Simulation summary

crystal  symmetry  functional  remark  formation energy [eV atom⁻¹]
Ag2Al  P4/nmm  DFT-HSE06  doubtful: it includes the strain energy of another functional's geometry  0.01